At the r2SCAN+rVV10 level, a 2-atom Ni cluster on monolayer h-BN (lowest heaped or upright form) shows a shortest Ni-Ni internuclear distance in the cluster of 2.09 Å, a nearest-neighbor distance to a surface N atom of 2.24 Å, a cluster net charge from Bader analysis of 0.06 e, a cluster-projected net spin moment, Hirshfeld scheme of 2.0 μB and a metal–support adhesion energy of the whole cluster, with the free cluster held in its adsorbed shape (positive if bound) of 1.19 eV. At the HSE06 (partly with r2SCAN force constants) + T-matrix and Boltzmann transport level, arsenic vacancies in GaAs (gallium(III) arsenide) (charge state +1, free-carrier scattering neglected, defect concentration 1 × 10²⁰ cm⁻³, T = 300 K, RTA) (remark: the same calculation in r2SCAN missed its lab check on dopants that give free carriers; the defect's scattering is probably a little low; a lower structure may have been missed; this charge state may not be the stable one) shows a 50% accumulation frequency of the lattice thermal conductivity of 1.1 THz and a phonon MFP at 50% thermal conductivity accumulation of 210 nm. At the scalar-relativistic r2SCAN level, a two-atom system of uncharged Cr and Pd in free space (lowest state found, positive when the dipole vector (− to +) points toward Pd) shows an electric dipole moment at an internuclear distance of 0.6 Å of -2.63 D, an electric dipole moment at an internuclear distance of 0.7 Å of -2.06 D, an electric dipole moment at an internuclear distance of 0.8 Å of -2.02 D, an electric dipole moment at an internuclear distance of 0.9 Å of -2.11 D, an electric dipole moment at an internuclear distance of 1 Å of -2.04 D and an electric dipole moment at an internuclear distance of 1.1 Å of -1.90 D. According to LAK on r2SCAN geometries, an In atom (bonded to 5 O; 2.76 Å from the defect) at an O vacancy (charge 0; the missing O was bonded to 2 In and 2 Ga; nearest metals Ga at 1.8 Å, In at 1.8 Å, Ga at 2.2 Å, In at 2.8 Å and Ga at 3.5 Å) in In-Ga-O in the amorphous phase (In:Ga at. ratio 1:2) (remark: such values missed their lab check, which had only other elements; a learned potential made the glass; includes a lasting rearrangement of the glass) has a C_Q (e²qQ/h) of ¹¹⁵In of 459 MHz. According to binary-encounter-Bethe (BEB) theory on Hartree-Fock orbitals with an ωB97M-V threshold, gaseous Sn(NHMe)(NEtMe) (name: (ethylmethylamido)(methylamido)tin) (remark: not checked against measurements) has a peak electron-impact TICS of 20.6 Å² and an electron kinetic energy at the ionisation cross-section peak (E_peak) of 69 eV. According to r2SCAN with HSE06 band edges, interstitial Mo in α-AlF3 (R-3c) (remark: a lower state may be missing; an unsure finite-size correction; such peaks were too low in GaN) has an E_em (radiative e⁻ capture, initial charge +3) of 4.12 eV. At the r2SCAN level, RhAl (CsCl prototype), Σ5 (310)[001] symmetric tilt GB, Ti on Al site (solute coverage of one atom per 0.84 nm²) (remark: not checked against measurements) shows a solute segregation energy to the energetically preferred site from a substitutional site in bulk RhAl (negative if bound) of -0.39 eV. At the RPBE-D3//r2SCAN+rVV10 level, pyridine adsorbed on fluorinated α-Al2O3(0001), with 15.3 bridging F per nm² (coverage 0.73 per nm², intact) (remark: not checked against measurements) shows an E_ad (negative values indicate attraction to the surface) of -0.36 eV. According to B2GP-PLYP-D3(BJ)//ωB97X-D3(BJ), the dissociative attachment of a free electron to RuBr₂(CO)₃ (gas phase, products RuBr(CO)₃⁻ and Br) (remark: not checked against measurements) has a thermochemical onset at 0 K of -0.64 eV. At the LDA level, polar o-Hf₀.₅Zr₀.₅O₂ with 9.38% of the cations replaced by Mg and 4.69% of the O sites left vacant as compensation (no applied stress, one SQS realization with cell contents Zr₁₅Hf₁₄Mg₃O₆₁) (remark: not checked against measurements) shows an a-axis lattice parameter of 5.142 Å, a lattice constant b of 5.002 Å and a c-axis lattice parameter of 5.023 Å. According to rev-vdW-DF2, MoBr₄(ads) on Mo(110) (remark: some starts fell apart, so it may be short-lived) has a zero-point energy change on adsorption (ΔZPE) of 0.01 eV, a net atoms-in-molecules (AIM) charge of the adsorbate of -1.58 e, a work function shift on adsorption at 1 adsorbate per 1.12 nm² of -0.52 eV and a wavenumber of the stiffest harmonic adsorbate mode of 205 cm⁻¹. According to r2SCAN with a full core hole, an O atom (neighbours Ga at 1.87 Å (which has 4 O), Zn at 2.08 Å (4 O), Zn at 2.13 Å (4 O), In at 2.19 Å (6 O)) in low-density a-InGaZnO₄ model with ρ = 5.24 g·cm⁻³ (defect-free, melt-quenched sample 2, broadened by 1 eV, energy scale aligned to the experimental peak of ZnO) (remark: such values missed their lab check; a learned potential made the glass) has an O K-edge absorption onset at a cross section of 0.25 Mb of 532.30 eV, an intensity-weighted mean energy of the O K-edge absorption (528–548 eV) of 538.33 eV, an oxygen K-edge absorption peak energy (1st of 3 peaks) of 534.3 eV, an O K-edge XAS peak position (peak 2 of 3) of 536.6 eV and a photon energy at the 3rd of 3 O K-edge absorption maxima of 538.7 eV. According to B3LYP-D4/C-PCM, the reaction of HCl with ZrF₃–OZr(OH)₃ (model compound for ZrO₂) that cleaves the Zr–O linkage in aqueous solution (3 additional explicit water molecules, 1 M preassociated etchant, incoming ligand binds to the metal first) (remark: this method missed its lab check; the metal has fewer neighbors than in many solids, so may react far more easily than its film; the metal may hold too few waters; ωB97M-V's barriers on metals are below measured ones; forms with a further bridge, which can be much lower, were left out) has a ΔG(lower → upper point) at T = 25 °C using the barrier-determining pair from ωB97M-V of 60.9 kJ mol⁻¹. According to r2SCAN on r2SCAN+rVV10 geometries, a free-standing (100) nanosheet of β-Ga₂O₃ (C2/m) containing 6 layers of cations (indexed with a = 12.2 Å, b = 3.0 Å, c = 5.8 Å, (2×1) slab, each surface with 1 adsorbed NH₃ per 35 Å²) (remark: not checked against measurements) has a surface energy (mean of both faces, relative to the crystal and free NH3 at 0 K) of 0.30 J/m^2, an energy relative to the bulk β (C2/m) phase and free NH3 at 0 K of 54.9 meV per cation and an average adsorption energy E_ads per NH₃ molecule, referenced to the clean slab (negative if favourable) of -0.827 eV. According to transition-state theory on HSE06-D3(BJ)//r2SCAN+rVV10, the etch step CH3Cl(g) → CH3 (on 1 N) + Cl (on 1 Ga) (CH3Cl breaking its C-Cl bond) on bare (10-10) surface of GaN (simulation box with 0.99 nm² in-plane area) (remark: not checked against measurements) has a log₁₀[r(1 Torr, 250 °C)/s⁻¹] for reaction from the gas phase (r per free site) of -5.4, a log₁₀[r(1 Torr, 600 °C)/s⁻¹] for reaction from the gas phase (r per free site) of -2.3, a log10 k (k in s⁻¹, reaction from the adsorbed state, 25 °C) of -14.0, a log10 k (k in s⁻¹, reaction from the adsorbed state, 250 °C) of -2.9 and a log10 k (k in s⁻¹, reaction from the adsorbed state, 600 °C) of 3.0. At the DD-PBE0 on HSE06 geometries level, Fe on Si's site in 4H-SiC (P63mc) (4H polytype, charge +2, spin 1, on the hexagonal site of Si, about C3v symmetry, nucleus: C with 4 Si at 1.87 to 1.90 Å, 3.61 Å from the atom with the most spin, mean of 9 alike) (remark: may be spin-contaminated) shows an A_iso(¹³C) of 0.71 MHz, an axial component b of the carbon-13 hyperfine tensor (A∥ = a + 2b) of 0.59 MHz and a N↑ − N↓ in the atom's Voronoi cell of 0.000 electrons.